Simulation summary

| crystal | symmetry | functional | calculated E$_{gap}$ [eV] |
|---|---|---|---|
| Pt3PdSe8 | P2/m | rev-vdW-DF2 | 0.00 |